DFT results

Task: estimate the DFT-PBEsol result for Ca$_{6}$TiS$_{8}$ [Fm$\bar{3}$m].
Answer: lowest optical phonon at the zone centre (negative if imaginary) 102.7 cm⁻¹, mean electronic relative permittivity 5.843, mean lattice thermal conductivity at 300 K 5.524 W/(m K), mean lattice thermal conductivity at 300 K with a single isotope of each element 5.593 W/(m K), long-wavelength refractive index (mean over directions) 2.417 and birefringence (extraordinary less ordinary index) 0.000

Q: What does PET-OMat-S+D3(BJ) (machine-learned potential) give for Y2In2Se5S [Cm] (-3% uniaxial strain along [001])?
A: The lowest optical phonon at the zone centre (negative if imaginary) is 24.80 cm⁻¹.

Q: What does DFT-HSE06 give for V8N [Fm-3m]?
A: The lowest optical phonon at the zone centre (negative if imaginary) is -134.9 cm⁻¹.

Task: estimate the r2SCAN+D4 result for K2NiF4-type Ca$_{2}$SiO$_{4}$ (+1.6% uniaxial deformation along [110]).
Answer: lowest optical phonon at the zone centre (negative if imaginary) 191.5 cm⁻¹, mean electronic relative permittivity 3.498 and long-wavelength refractive index (mean over directions) 1.870
Experimentally, unstrained Ca2SiO4 (larnite) has a refractive index of 1.715 (at 589 nm, single tabulated value).

Q: What does DFT-r2SCAN give for Sc$_{2}$HfCu [P4/mmm]?
A: The lowest optical phonon at the zone centre (negative if imaginary) is 102.8 cm⁻¹.

Task: estimate the DFT-r2SCAN result for Bi$_{2}$O$_{2}$Te [I4/mmm] (biaxially strained by -1.6% in the (001) plane).
Answer: lowest optical phonon at the zone centre (negative if imaginary) 42.45 cm⁻¹

Q: What does rigid-ion Morse (force field) give for Sr$_{5}$BaO$_{6}$ [C2/m]?
A: The lowest optical phonon at the zone centre (negative if imaginary) is 100.7 cm⁻¹.

Q: What does HISS give for SrSnO$_{3}$ [Cmcm]?
A: The lowest optical phonon at the zone centre (negative if imaginary) is 96.84 cm⁻¹.

Task: estimate the DFT-HSE06 result for TiN [P$\bar{6}$m2].
Answer: lowest optical phonon at the zone centre (negative if imaginary) 474.3 cm⁻¹

Task: estimate the DFT-PBEsol result for HfPt2Au [I4/mmm] (-0.5% biaxial strain in the (001) plane).
Answer: lowest optical phonon at the zone centre (negative if imaginary) 112.6 cm⁻¹

Task: estimate the PET-OMat-S (machine-learned potential) result for Ge$_{3}$S$_{2}$Se [C2/c].
Answer: lowest optical phonon at the zone centre (negative if imaginary) -118.3 cm⁻¹

Q: What does PET-OMat-S (machine-learned potential) give for Cd$_{3}$HgSTe$_{3}$ [Pm] (at 1.5 GPa)?
A: The lowest optical phonon at the zone centre (negative if imaginary) is 15.10 cm⁻¹.

Task: estimate the DFT-PBEsol result for ScZrRuPt [F$\bar{4}$3m].
Answer: lowest optical phonon at the zone centre (negative if imaginary) 111.4 cm⁻¹

Task: estimate the SG4 result for Mg2Si [Fm-3m] (at 1.5 GPa).
Answer: lowest optical phonon at the zone centre (negative if imaginary) 269.8 cm⁻¹

Q: What does DFT-HSE06 give for Nb$_{2}$Pd [Fmmm]?
A: The lowest optical phonon at the zone centre (negative if imaginary) is 82.10 cm⁻¹.

Task: estimate the GFN1-xTB (tight binding) result for 1T-PtS$_{2}$ (+2.25% shear, axes [1$\bar{1}$00] and [0001]) (remark: doubtful: it relaxed to a cell whose proportions differ from the given one's by over 8%).
Answer: lowest optical phonon at the zone centre (negative if imaginary) -329.9 cm⁻¹

Task: estimate the PET-OMat-S (machine-learned potential) result for PBiO$_{5}$ [C2/c].
Answer: lowest optical phonon at the zone centre (negative if imaginary) 78.69 cm⁻¹

Task: estimate the SevenNet-l3i5 (machine-learned potential) result for RuPtAgAl [F-43m].
Answer: lowest optical phonon at the zone centre (negative if imaginary) 140.5 cm⁻¹

Task: estimate the CHGNet 0.3.0 (machine-learned potential) result for LuScV$_{2}$O$_{8}$ [I$\bar{4}$m2].
Answer: lowest optical phonon at the zone centre (negative if imaginary) 83.25 cm⁻¹

Q: What does DFT-r2SCAN give for YHfIr$_{2}$Al [I$\bar{4}$m2] (using the YTiIr$_{2}$Al cell parameters)?
A: The lowest optical phonon at the zone centre (negative if imaginary) is 101.7 cm⁻¹.

Task: estimate the MACE-MPA-0 (machine-learned potential) result for MgAu$_{5}$As [P4/mmm] (using the MgPt$_{5}$As cell parameters).
Answer: lowest optical phonon at the zone centre (negative if imaginary) 66.81 cm⁻¹

Task: estimate the DFT-PBEsol result for BaMgB2O5 [C2] (+1% biaxial strain in the (100) plane, other dimensions held).
Answer: lowest optical phonon at the zone centre (negative if imaginary) 97.61 cm⁻¹

Task: estimate the PET-OMAD-S (machine-learned potential) result for CdPbPAs [R3m] (remark: metallic, and in good metals electrons carry most of the heat; the lattice part leaves out scattering by electrons, so may be too high).
Answer: lowest optical phonon at the zone centre (negative if imaginary) 33.83 cm⁻¹, mean lattice thermal conductivity at 300 K 4.724 W/(m K), lattice thermal conductivity across the c axis at 300 K 5.695 W/(m K), lattice thermal conductivity along the c axis at 300 K 2.780 W/(m K) and mean lattice thermal conductivity at 300 K with a single isotope of each element 4.776 W/(m K)

Q: What does DFT-r2SCAN give for ordered Sn$_{0.25}$Si$_{0.75}$ [Cm]?
A: The lowest optical phonon at the zone centre (negative if imaginary) is 61.51 cm⁻¹.